Computed values

K2NaSc3Se6 (Cm) by vdW-DF3-opt2 (remark: doubtful: it includes the strain energy of another functional's geometry) => energy of mixing ΔE_mix (reference states: KScSe2 and NaScSe2, both in space group R3m) 9.582 meV atom⁻¹
monoclinic KNa2Sc3Se6 (Cm) by r²SCAN+D3(BJ) (remark: doubtful: it includes the strain energy of another functional's geometry) => energy of mixing ΔE_mix (reference states: KScSe2 and NaScSe2, both in space group R3m) 13.42 meV atom⁻¹